Simulation summary

compound, system, functional, lowest Wiberg bond order from Ti to the ligand's O, highest Wiberg bond order from Ti to the ligand's O, lowest Wiberg bond order from Ti to hydroxide, highest Wiberg bond order from Ti to hydroxide, lowest Wiberg bond order from Ti to water, highest Wiberg bond order from Ti to water
[Ti(SO₃)(OH)₂(H₂O)₂] dissolved in water, "distorted octahedral, singlet, ligand bound by 2 O; ligand, in any protonation state: sulfite", ωB97M-V/SMD//B3LYP-D4 with no outer waters, 0.52, 0.65, 1.05, 1.06, 0.27, 0.33